GeInSbTe₄, freestanding sheet by PBEsol → average nearest-neighbor distance ⟨d_NN⟩ 2.908 Å, thickness t measured between outermost atomic centres 10.64 Å, cell parameter a 4.191 Å, average nearest-neighbor distance at the 6-coordinate In site 2.980 Å
NbWO4 (space group Cmmm), +0.8% biaxial strain in the (001) plane by AM05 (remark: doubtful: the average over energy may be far from the value at the Fermi level itself, and can even change the other way) → mean density of states in a window of roughly ±0.2 eV centred on E_F 0.482 states/eV per atom